First-principles data

Tl4SiS4 (I-4)
functional: r2SCAN+rVV10
atomic volume: 27.9 Å3/atom